At the PBE level, Cs2CuInBr6 (space group I4/mmm, No. 139) ((110) plane strained biaxially by +1.5%) shows a calculated lowest direct bandgap of 1.035 eV.

At the PBEsol level, Ga4P2AsSb (space group P-42m, No. 111) (remark: doubtful: the gap is so narrow that the bands may be crossed or inverted) shows a calculated lowest direct bandgap of 0.101 eV.

According to HSE06@PBE, a sheet of HfSSe has a calculated lowest direct bandgap of 2.575 eV.

At the PBE level, Li2SbNbO6 (space group P4/m, No. 83) shows a calculated lowest direct bandgap of 2.186 eV.